Relaxed structures from a DFT study of Nb on Mo's site at the ⟨100⟩ edge dislocation in Mo (Im-3m)

They can include metastable forms and reference structures, such as a clean host or a free molecule. Learned potentials proposed many of the starting structures, and made any amorphous part.

The defect in the dipole's cell (Mo587Nb), relaxed in PBEsol with the first 382 atoms held:
588
Lattice="33.1361 0 0 0.0801 30.9729 2.2131 0 0 8.8525" pbc="T T T"
Mo 2.434 0.115 2.214
Mo 15.677 0.063 2.215
Mo 5.752 0.269 2.214
Mo 12.323 0.321 2.215
Mo 9.05 0.395 2.215
Mo 30.522 2.029 2.214
Mo 17.471 2.063 2.214
Mo 0.67 2.172 2.214
Mo 3.99 2.324 2.214
Mo 14.122 2.3 2.215
Mo 7.349 2.524 2.214
Mo 10.694 2.629 2.215
Mo 22.416 4.029 2.215
Mo 25.617 4.036 2.215
Mo 19.206 4.133 2.215
Mo 28.83 4.128 2.214
Mo 15.973 4.303 2.215
Mo 32.056 4.253 2.214
Mo 2.166 4.386 2.214
Mo 5.458 4.538 2.214
Mo 12.685 4.525 2.216
Mo 8.857 4.796 2.215
Mo 24.039 6.228 2.215
Mo 20.884 6.273 2.215
Mo 27.196 6.273 2.215
Mo 17.724 6.394 2.215
Mo 30.359 6.372 2.214
Mo 0.39 6.494 2.215
Mo 3.573 6.622 2.215
Mo 11.289 6.626 2.218
Mo 14.548 6.554 2.215
Mo 6.757 6.777 2.215
Mo 19.416 8.543 2.215
Mo 22.511 8.459 2.215
Mo 25.614 8.457 2.215
Mo 28.721 8.528 2.214
Mo 31.82 8.642 2.214
Mo 16.344 8.687 2.215
Mo 1.76 8.773 2.214
Mo 13.34 8.846 2.216
Mo 4.787 8.926 2.214
Mo 7.712 9.121 2.216
Mo 10.466 9.086 2.216
Mo 21.018 10.728 2.215
Mo 24.078 10.677 2.214
Mo 27.144 10.715 2.214
Mo 30.202 10.817 2.214
Mo 17.98 10.856 2.215
Mo 0.104 10.951 2.214
Mo 14.979 11.032 2.215
Mo 3.113 11.105 2.214
Mo 12.019 11.245 2.215
Mo 6.087 11.284 2.215
Mo 9.059 11.44 2.216
Mo 22.566 12.93 2.214
Mo 25.606 12.921 2.214
Mo 19.54 13.039 2.215
Mo 28.644 13.005 2.214
Mo 31.664 13.139 2.214
Mo 16.539 13.212 2.215
Mo 1.531 13.295 2.214
Mo 13.554 13.409 2.215
Mo 4.524 13.46 2.214
Mo 7.526 13.598 2.215
Mo 10.556 13.59 2.215
Mo 33.128 15.487 2.214
Mo 2.993 15.645 2.214
Mo 15.066 15.583 2.214
Mo 6.005 15.781 2.215
Mo 9.036 15.83 2.215
Mo 12.066 15.757 2.214
Mo 1.456 17.835 2.215
Mo 13.58 17.935 2.214
Mo 4.477 17.969 2.215
Mo 10.555 18.044 2.214
Mo 7.514 18.054 2.215
Mo 2.918 20.157 2.215
Mo 12.102 20.246 2.214
Mo 5.977 20.26 2.215
Mo 9.043 20.297 2.214
Mo 4.4 22.446 2.214
Mo 7.506 22.517 2.214
Mo 10.61 22.515 2.213
Mo 2.761 24.602 2.214
Mo 5.925 24.702 2.214
Mo 9.081 24.747 2.214
Mo 12.236 24.702 2.214
Mo 4.29 26.847 2.214
Mo 13.915 26.841 2.214
Mo 7.504 26.938 2.214
Mo 10.705 26.945 2.214
Mo 2.599 28.945 2.214
Mo 5.874 29.08 2.214
Mo 12.366 29.101 2.214
Mo 9.124 29.161 2.214
Mo 0.778 0.038 4.427
Mo 4.091 0.192 4.427
Mo 13.983 0.196 4.428
Mo 7.407 0.346 4.428
Mo 10.68 0.395 4.428
Mo 32.161 2.1 4.427
Mo 2.322 2.247 4.427
Mo 15.801 2.174 4.428
Mo 5.661 2.414 4.427
Mo 12.339 2.514 4.428
Mo 9 2.595 4.428
Mo 24.013 4.018 4.428
Mo 20.811 4.069 4.428
Mo 27.222 4.077 4.428
Mo 17.583 4.215 4.428
Mo 30.44 4.188 4.428
Mo 0.538 4.319 4.428
Mo 14.342 4.405 4.428
Mo 3.791 4.456 4.427
Mo 7.144 4.661 4.428
Mo 10.455 4.899 4.429
Mo 22.459 6.238 4.428
Mo 25.615 6.241 4.428
Mo 19.301 6.326 4.428
Mo 28.774 6.317 4.427
Mo 31.938 6.432 4.428
Mo 16.128 6.475 4.428
Mo 1.97 6.557 4.427
Mo 12.932 6.615 4.43
Mo 5.148 6.69 4.428
Mo 8.415 6.878 4.427
Mo 24.06 8.447 4.428
Mo 20.96 8.493 4.428
Mo 27.167 8.486 4.428
Mo 17.872 8.609 4.428
Mo 30.271 8.582 4.427
Mo 0.225 8.705 4.427
Mo 3.281 8.844 4.428
Mo 14.824 8.769 4.429
Mo 11.86 8.926 4.429
Mo 6.259 9.002 4.428
Mo 9.098 9.301 4.43
Mo 22.546 10.692 4.428
Mo 25.611 10.685 4.427
Mo 19.496 10.786 4.428
Mo 28.675 10.76 4.427
Mo 16.474 10.94 4.428
Mo 31.725 10.88 4.427
Mo 1.613 11.026 4.427
Mo 13.495 11.123 4.428
Mo 4.602 11.191 4.428
Mo 7.555 11.398 4.428
Mo 10.557 11.389 4.429
Mo 24.086 12.912 4.427
Mo 21.05 12.973 4.428
Mo 27.127 12.953 4.427
Mo 18.036 13.118 4.428
Mo 30.156 13.068 4.427
Mo 0.031 13.216 4.427
Mo 15.046 13.31 4.428
Mo 3.028 13.378 4.427
Mo 6.022 13.54 4.428
Mo 12.062 13.508 4.428
Mo 9.043 13.622 4.428
Mo 31.628 15.407 4.428
Mo 16.56 15.487 4.427
Mo 1.492 15.567 4.427
Mo 4.498 15.715 4.428
Mo 13.567 15.676 4.427
Mo 7.518 15.821 4.428
Mo 10.553 15.811 4.428
Mo 2.965 17.906 4.428
Mo 15.084 17.856 4.427
Mo 5.994 18.022 4.428
Mo 12.071 18.002 4.427
Mo 9.035 18.062 4.428
Mo 1.396 20.094 4.428
Mo 4.446 20.214 4.428
Mo 13.624 20.189 4.427
Mo 7.51 20.289 4.427
Mo 10.575 20.283 4.427
Mo 2.85 22.392 4.428
Mo 5.954 22.488 4.427
Mo 9.06 22.527 4.427
Mo 12.161 22.481 4.427
Mo 4.346 24.657 4.427
Mo 7.506 24.734 4.427
Mo 10.661 24.736 4.427
Mo 2.68 26.786 4.427
Mo 5.898 26.898 4.427
Mo 12.31 26.905 4.427
Mo 9.107 26.956 4.427
Mo 4.24 29.016 4.427
Mo 14.005 29.014 4.428
Mo 7.503 29.132 4.427
Mo 10.745 29.151 4.428
Mo 2.434 0.115 6.641
Mo 15.677 0.063 6.641
Mo 5.753 0.269 6.64
Mo 12.323 0.321 6.641
Mo 9.05 0.395 6.641
Mo 30.522 2.029 6.641
Mo 17.471 2.063 6.641
Mo 0.67 2.172 6.641
Mo 3.99 2.324 6.64
Mo 14.122 2.3 6.641
Mo 7.349 2.524 6.641
Mo 10.694 2.629 6.641
Mo 22.416 4.029 6.641
Mo 25.617 4.036 6.641
Mo 19.206 4.133 6.641
Mo 28.83 4.128 6.641
Mo 15.973 4.303 6.641
Mo 32.056 4.253 6.641
Mo 2.166 4.386 6.641
Mo 5.458 4.538 6.64
Mo 12.685 4.525 6.642
Mo 8.857 4.797 6.641
Mo 24.039 6.228 6.641
Mo 20.884 6.273 6.641
Mo 27.196 6.273 6.641
Mo 17.724 6.394 6.641
Mo 30.359 6.372 6.64
Mo 0.39 6.494 6.641
Mo 3.573 6.622 6.641
Mo 11.289 6.626 6.643
Mo 14.548 6.554 6.642
Mo 6.757 6.777 6.641
Mo 19.416 8.543 6.641
Mo 22.511 8.459 6.641
Mo 25.614 8.457 6.641
Mo 28.721 8.528 6.641
Mo 31.82 8.642 6.64
Mo 16.344 8.687 6.642
Mo 1.76 8.773 6.64
Mo 13.34 8.846 6.643
Mo 4.787 8.926 6.641
Mo 7.712 9.121 6.642
Mo 10.466 9.086 6.643
Mo 21.018 10.728 6.641
Mo 24.078 10.677 6.641
Mo 27.144 10.715 6.64
Mo 30.202 10.817 6.64
Mo 17.98 10.856 6.641
Mo 0.104 10.951 6.64
Mo 14.979 11.032 6.641
Mo 3.113 11.105 6.64
Mo 12.019 11.245 6.641
Mo 6.087 11.284 6.641
Mo 9.059 11.44 6.642
Mo 22.566 12.93 6.641
Mo 25.606 12.921 6.64
Mo 19.54 13.039 6.641
Mo 28.644 13.005 6.64
Mo 31.664 13.139 6.64
Mo 16.539 13.212 6.641
Mo 1.531 13.295 6.64
Mo 13.554 13.409 6.641
Mo 4.524 13.46 6.64
Mo 7.526 13.598 6.641
Mo 10.556 13.59 6.641
Mo 33.128 15.487 6.64
Mo 2.993 15.645 6.641
Mo 15.066 15.583 6.64
Mo 6.005 15.781 6.641
Mo 9.036 15.83 6.641
Mo 12.066 15.757 6.641
Mo 1.456 17.835 6.641
Mo 13.58 17.935 6.64
Mo 4.477 17.969 6.641
Mo 10.555 18.044 6.64
Mo 7.514 18.054 6.641
Mo 2.918 20.157 6.641
Mo 12.102 20.246 6.64
Mo 5.977 20.26 6.641
Mo 9.043 20.297 6.64
Mo 4.4 22.446 6.641
Mo 7.506 22.517 6.64
Mo 10.61 22.515 6.64
Mo 2.761 24.602 6.641
Mo 5.925 24.702 6.64
Mo 9.081 24.747 6.64
Mo 12.236 24.702 6.64
Mo 4.29 26.847 6.64
Mo 13.915 26.841 6.64
Mo 7.504 26.938 6.64
Mo 10.705 26.945 6.64
Mo 2.599 28.945 6.64
Mo 5.874 29.08 6.64
Mo 12.366 29.101 6.641
Mo 9.124 29.161 6.64
Mo 0.778 0.038 8.854
Mo 4.091 0.192 8.854
Mo 13.983 0.196 8.854
Mo 7.407 0.346 8.854
Mo 10.68 0.395 8.855
Mo 32.161 2.1 8.854
Mo 2.322 2.247 8.854
Mo 15.801 2.174 8.855
Mo 5.661 2.414 8.854
Mo 12.339 2.514 8.855
Mo 9 2.595 8.855
Mo 24.013 4.018 8.855
Mo 20.811 4.069 8.854
Mo 27.222 4.077 8.854
Mo 17.583 4.215 8.854
Mo 30.44 4.188 8.854
Mo 0.538 4.319 8.854
Mo 14.341 4.405 8.855
Mo 3.791 4.456 8.854
Mo 7.144 4.661 8.855
Mo 10.456 4.897 8.856
Mo 22.459 6.238 8.855
Mo 25.615 6.241 8.855
Mo 19.301 6.326 8.855
Mo 28.774 6.317 8.854
Mo 31.938 6.432 8.855
Mo 16.128 6.475 8.855
Mo 1.97 6.557 8.854
Mo 12.932 6.615 8.857
Mo 5.148 6.69 8.855
Mo 8.415 6.878 8.854
Mo 24.06 8.447 8.855
Mo 20.96 8.493 8.855
Mo 27.167 8.486 8.854
Mo 17.872 8.609 8.855
Mo 30.271 8.582 8.854
Mo 0.225 8.705 8.854
Mo 3.281 8.844 8.854
Mo 14.824 8.769 8.856
Mo 11.86 8.926 8.856
Mo 6.259 9.002 8.855
Mo 9.098 9.301 8.856
Mo 22.546 10.692 8.854
Mo 25.611 10.685 8.854
Mo 19.496 10.786 8.855
Mo 28.675 10.76 8.854
Mo 16.474 10.94 8.855
Mo 31.725 10.88 8.854
Mo 1.613 11.026 8.854
Mo 13.495 11.123 8.855
Mo 4.602 11.192 8.854
Mo 7.555 11.398 8.854
Mo 10.557 11.389 8.855
Mo 24.086 12.912 8.854
Mo 21.05 12.973 8.854
Mo 27.127 12.953 8.854
Mo 18.036 13.118 8.855
Mo 30.156 13.068 8.854
Mo 0.031 13.216 8.854
Mo 15.046 13.31 8.855
Mo 3.028 13.378 8.854
Mo 6.022 13.54 8.855
Mo 12.062 13.508 8.855
Mo 9.043 13.622 8.855
Mo 31.628 15.407 8.854
Mo 16.56 15.487 8.854
Mo 1.492 15.567 8.854
Mo 4.498 15.715 8.855
Mo 13.567 15.676 8.854
Mo 7.518 15.821 8.855
Mo 10.553 15.811 8.854
Mo 2.965 17.906 8.854
Mo 15.084 17.856 8.854
Mo 5.994 18.022 8.855
Mo 12.071 18.002 8.854
Mo 9.035 18.062 8.854
Mo 1.396 20.094 8.855
Mo 4.446 20.214 8.854
Mo 13.624 20.189 8.854
Mo 7.51 20.289 8.854
Mo 10.575 20.283 8.854
Mo 2.85 22.392 8.854
Mo 5.954 22.488 8.854
Mo 9.06 22.527 8.854
Mo 12.161 22.481 8.854
Mo 4.346 24.657 8.854
Mo 7.506 24.734 8.854
Mo 10.661 24.736 8.853
Mo 2.68 26.786 8.854
Mo 5.898 26.898 8.854
Mo 12.31 26.905 8.854
Mo 9.107 26.956 8.854
Mo 4.24 29.016 8.854
Mo 14.005 29.014 8.854
Mo 7.503 29.132 8.854
Mo 10.745 29.151 8.854
Mo 23.999 1.819 2.215
Mo 20.753 1.88 2.214
Mo 27.248 1.894 2.215
Mo 24.085 15.14 2.214
Mo 21.054 15.214 2.215
Mo 27.117 15.19 2.214
Mo 30.129 15.329 2.214
Mo 18.054 15.391 2.214
Mo 22.564 17.377 2.215
Mo 25.596 17.368 2.216
Mo 28.599 17.513 2.215
Mo 19.567 17.565 2.214
Mo 31.59 17.68 2.215
Mo 16.581 17.764 2.214
Mo 24.066 19.519 2.222
Mo 21.106 19.729 2.213
Mo 27.037 19.684 2.215
Mo 18.144 19.941 2.214
Mo 30.009 19.869 2.215
Mo 33.017 20.024 2.215
Mo 15.141 20.119 2.213
Mo 22.668 21.896 2.209
Mo 25.415 21.852 2.213
Mo 28.334 22.049 2.213
Mo 19.789 22.125 2.21
Mo 31.358 22.202 2.214
Mo 1.3 22.333 2.215
Mo 16.78 22.288 2.213
Mo 13.707 22.432 2.214
Mo 26.363 24.196 2.234
Mo 21.816 24.327 2.233
Mo 18.577 24.42 2.212
Mo 29.546 24.353 2.211
Mo 32.729 24.481 2.214
Mo 15.399 24.581 2.213
Mo 24.2 26.195 2.215
Mo 27.646 26.434 2.216
Mo 20.45 26.451 2.221
Mo 30.946 26.588 2.213
Mo 1.061 26.721 2.214
Mo 17.156 26.671 2.214
Mo 22.415 28.381 2.23
Mo 25.755 28.448 2.215
Mo 29.121 28.647 2.214
Mo 19.004 28.678 2.213
Mo 32.447 28.801 2.214
Mo 15.652 28.91 2.214
Mo 24.071 30.592 2.215
Mo 20.793 30.668 2.214
Mo 27.364 30.701 2.213
Mo 17.442 30.912 2.214
Mo 30.683 30.857 2.214
Mo 22.376 1.831 4.428
Mo 25.62 1.844 4.428
Mo 19.113 1.965 4.426
Mo 28.881 1.958 4.428
Mo 22.567 15.161 4.427
Mo 25.604 15.15 4.427
Mo 19.553 15.298 4.428
Mo 28.624 15.258 4.427
Mo 24.078 17.345 4.427
Mo 27.101 17.43 4.427
Mo 21.059 17.465 4.427
Mo 30.095 17.595 4.428
Mo 18.075 17.664 4.427
Mo 33.09 17.759 4.428
Mo 22.565 19.581 4.426
Mo 25.57 19.569 4.427
Mo 19.628 19.849 4.427
Mo 28.522 19.781 4.427
Mo 31.509 19.95 4.428
Mo 16.648 20.035 4.427
Mo 24.029 21.663 4.425
Mo 21.269 22.042 4.426
Mo 26.864 21.962 4.427
Mo 29.838 22.132 4.427
Mo 18.301 22.203 4.426
Mo 32.894 22.27 4.428
Mo 15.251 22.365 4.427
Mo 24.675 24.101 4.429
Mo 27.957 24.284 4.427
Mo 20.182 24.35 4.425
Mo 31.14 24.418 4.428
Mo 1.179 24.543 4.427
Mo 16.995 24.498 4.427
Mo 13.821 24.648 4.427
Mo 22.623 26.105 4.426
Mo 25.949 26.316 4.428
Mo 29.318 26.516 4.428
Mo 18.79 26.569 4.427
Mo 32.578 26.655 4.427
Mo 15.54 26.759 4.427
Mo 24.107 28.394 4.427
Mo 20.767 28.482 4.427
Mo 27.448 28.557 4.428
Mo 30.792 28.725 4.428
Mo 17.322 28.8 4.427
Mo 0.957 28.873 4.427
Mo 22.438 30.601 4.427
Mo 25.714 30.63 4.427
Mo 19.132 30.785 4.427
Mo 29.027 30.78 4.428
Mo 32.34 30.935 4.427
Mo 23.999 1.819 6.641
Mo 20.753 1.881 6.641
Mo 27.248 1.894 6.641
Mo 24.085 15.14 6.64
Mo 21.054 15.214 6.64
Mo 27.117 15.19 6.639
Mo 30.129 15.328 6.641
Mo 18.054 15.391 6.641
Mo 22.564 17.377 6.639
Mo 25.597 17.368 6.639
Mo 28.599 17.513 6.641
Mo 19.567 17.565 6.639
Mo 31.59 17.68 6.641
Mo 16.581 17.763 6.64
Mo 24.066 19.519 6.631
Mo 21.106 19.729 6.64
Mo 27.037 19.684 6.639
Mo 18.143 19.941 6.639
Mo 30.009 19.869 6.641
Mo 33.017 20.024 6.642
Mo 15.141 20.119 6.641
Mo 22.668 21.897 6.641
Mo 25.415 21.852 6.64
Mo 28.334 22.049 6.642
Mo 19.789 22.125 6.641
Mo 31.358 22.202 6.641
Mo 1.3 22.333 6.641
Mo 16.78 22.288 6.641
Mo 13.707 22.432 6.64
Mo 26.363 24.195 6.621
Mo 21.816 24.328 6.615
Mo 18.577 24.42 6.641
Mo 29.547 24.353 6.644
Mo 32.729 24.481 6.64
Mo 15.399 24.58 6.64
Mo 24.2 26.196 6.64
Mo 27.646 26.434 6.64
Mo 20.449 26.451 6.632
Mo 30.946 26.588 6.641
Mo 1.061 26.721 6.64
Mo 17.156 26.671 6.641
Mo 22.415 28.381 6.624
Mo 25.755 28.448 6.64
Mo 29.121 28.647 6.641
Mo 19.004 28.678 6.641
Mo 32.447 28.801 6.641
Mo 15.652 28.91 6.641
Mo 24.071 30.592 6.64
Mo 20.793 30.668 6.64
Mo 27.364 30.702 6.642
Mo 17.442 30.912 6.641
Mo 30.683 30.857 6.641
Mo 22.376 1.831 8.853
Mo 25.619 1.844 8.854
Mo 19.113 1.965 8.854
Mo 28.881 1.958 8.854
Mo 25.604 15.149 8.853
Mo 22.567 15.159 8.853
Mo 19.553 15.298 8.854
Mo 28.624 15.257 8.853
Mo 24.079 17.342 8.853
Mo 27.103 17.427 8.853
Mo 21.057 17.458 8.853
Mo 30.095 17.596 8.854
Mo 18.074 17.663 8.853
Mo 33.09 17.758 8.854
Mo 22.56 19.565 8.853
Mo 25.578 19.55 8.854
Mo 28.521 19.784 8.854
Mo 19.63 19.851 8.853
Mo 16.649 20.034 8.853
Mo 31.509 19.95 8.854
Mo 24.025 21.583 8.852
Mo 26.856 21.969 8.853
Mo 21.28 22.052 8.852
Mo 29.838 22.129 8.854
Mo 18.305 22.203 8.852
Mo 32.894 22.271 8.854
Mo 15.252 22.366 8.853
Nb 24.545 24.073 8.854
Mo 27.945 24.285 8.854
Mo 20.201 24.354 8.852
Mo 31.139 24.417 8.854
Mo 1.178 24.543 8.853
Mo 17.002 24.501 8.853
Mo 13.823 24.649 8.853
Mo 22.492 26.21 8.852
Mo 25.94 26.307 8.854
Mo 29.317 26.516 8.854
Mo 18.804 26.568 8.853
Mo 32.577 26.654 8.853
Mo 15.543 26.76 8.854
Mo 24.098 28.396 8.854
Mo 20.771 28.488 8.853
Mo 27.439 28.549 8.854
Mo 30.789 28.725 8.854
Mo 17.326 28.799 8.854
Mo 0.957 28.873 8.854
Mo 22.439 30.596 8.854
Mo 25.71 30.626 8.854
Mo 19.132 30.786 8.854
Mo 29.024 30.78 8.854
Mo 32.34 30.935 8.854
